First-principles data

Q: What does PET-OMat-S (machine-learned potential) give for Cu2HfSe3 in C2/m, no. 12 (remark: without LO-TO splitting)?
A: The highest zone-center phonon is 240 cm-1.